First-principles data

We ran DD-PBE0 on HSE06 geometries on $\mathrm{C_{B}}$–$\mathrm{Mg_{B}}$ in hexagonal BN (q = -1, S = 1/2, approximately C1 symmetry, experimental lattice) (remark: this charge is never the stable one) and found that its N↑ − N↓ summed over all B atoms is 0.41 electrons, its N↑ − N↓ summed over all C atoms is 0.46 electrons, its N↑ − N↓ summed over all Mg atoms is 0.02 electrons and its N↑ − N↓ summed over all N atoms is 0.11 electrons.